When a chemically disordered alloy of (Co$_{0.25}$Cu$_{0.75}$)$_2$MnSn (space group Fm$\bar{3}$m, cubic) is calculated with r2SCAN meta-GGA, the mean sizes of spin moments in atomic spheres (Co) is 1.54 μB and the mean sizes of spin moments in atomic spheres (Mn) is 3.86 μB.
We ran HSE06 hybrid DFT on interstitial Li in Mg3Sb2 (space group P-3m1) and found that its transition level above valence band (+1/0) is 0.62 eV and its transition level below conduction band (+1/0) is 0.00 eV.
When K$_2$Pt(OH)$_6$ (space group P$\bar{3}$, trigonal) is calculated with r2SCAN+rVV10, the formation energy is -1.2 eV per atom.
We ran HSE06 hybrid DFT on Te substituting for Sb in K$_3$Au$_3$Sb$_2$ (space group R$\bar{3}$m, rhombohedral) and found that its transition level above valence band (+1/0) is 1.38 eV and its transition level below conduction band (+1/0) is 0.01 eV.